clean Ru(0001), reaction RuO4 → RuO3* + O* at a full inhibitor layer of 1,3-dimethylimidazol-2-ylidene (bound by IMe → C5H7N2* + ½ H2; 3.8 per nm²), cell footprint 1.57 nm², gas pressure set to 10 Pa | transition-state theory on optB88-vdW//r2SCAN+rVV10 (remark: not checked against measurements; from a constrained structure, not a true saddle; its electronic state is in doubt; the inhibitors move aside, over an unknown barrier; the top may be a constrained point on the way into the layer; with estimated vibrations) | log10(k_rev/s⁻¹) at 250 °C 8.9 | log10 of the reaction probability per impingement at T = 250 °C 0.0
amorphous HfO2 with 6.7 OH per nm², reaction O-H* + MoCl5 → O-MoCl4* + HCl at a full inhibitor layer of butylphosphonic acid (bound by BuPO3H2 + OH* → PC4H10O3* + H2O; 3.3 per nm²), less one molecule per cell,, 1.19 nm² cell, gas at 10 Pa | transition-state theory on r2SCAN+rVV10 (remark: not checked against measurements; a product has no bond to the surface, and might desorb; from a constrained structure, not a true saddle; one patch of a glass that a learned potential made; with estimated vibrations) | log10(k_rev/s⁻¹) at 400 °C 7.3